crystal & symmetry & method & result \\
\hline
Sb3Se4 & C2/m & r2SCAN+rVV10 & Sb–Se nearest-neighbor distance 2.67 Å \\
HfGe2 & Cmcm & r²SCAN & Hf 5d partial density of states at the Fermi level per eV per Hf atom 0.35; Ge 4s partial density of states at the Fermi level per eV per Ge atom 0.054; Ge 4p partial density of states at the Fermi level per eV per Ge atom 0.14 \\
Li3Y3TiS8 & R-3m & r²SCAN & Ti–S nearest-neighbor distance 2.48 Å; Li–S nearest-neighbor distance 2.68 Å; Y–S nearest-neighbor distance 2.70 Å \\
NiMn2Cl6 & C2/m & r2SCAN+U+rVV10 & n(Ni 3d) per atom summed over filled states 8.3; Ni 3d-band center vs. VBM (occupied states) -3.59 eV; n(Mn 3d) per atom summed over filled states 5.2; Mn 3d-band center vs. VBM (occupied states) -2.75 eV; n(Cl 3p) per atom summed over filled states 5.6; Cl 3p-band center vs. VBM (occupied states) -2.64 eV \\
InV2O6 & C2 & r2SCAN+U & density ρ 5.35 g cm⁻³ \\
LiCuNpS3 & Cmcm & r²SCAN & electric field gradient V_zz at Li -0.054 ×10²¹ V/m²; η of the EFG at Li 0.34; size of the Li NMR quadrupolar coupling C_Q 0.052 MHz; highest ν_NQR(Li) 0.026 MHz; electric field gradient V_zz at Cu 0.68 ×10²¹ V/m²; η of the EFG at Cu 0.21 \\
Pt2AuZn8 & Immm & r²SCAN & shear modulus μ 24.7 GPa; modulus of elasticity 69.3 GPa; Poisson's coefficient ν 0.40; density ρ 11.2 g cm⁻³; bulk modulus B 113 GPa; universal anisotropy 4.7 \\
ScCoSi3 & Cmmm & r²SCAN & ε″ (interband, 3 eV) 17; ε″ (interband, 5 eV) 13 \\
LiAgSn2Br6 & R3 & r2SCAN+rVV10 & electron effective mass in the ab plane 1.2 m0; c-axis electron effective mass 1.1 m0 \\
Sc2Co3Pt & P63/mmc & r²SCAN & size of the Co NMR quadrupolar coupling C_Q 10.0 MHz; highest ν_NQR(Co) 2.13 MHz \\
CoMnS4 & P21/c & r²SCAN & unscreened plasma frequency 1.13 eV; rms band velocity at the Fermi level 2.05 ×10⁵ m/s; electrical resistivity times electron MFP 87.3 ×10⁻¹⁶ Ω m²; minimum unscreened plasma frequency 0.94 eV; largest principal value of ω_p 1.38 eV; ρλ product along the best axis 63.4 ×10⁻¹⁶ Ω m² \\
HfTiMn2 & P4/mmm & r²SCAN & Ti–Mn nearest-neighbor distance 2.67 Å; Hf–Mn nearest-neighbor distance 2.87 Å \\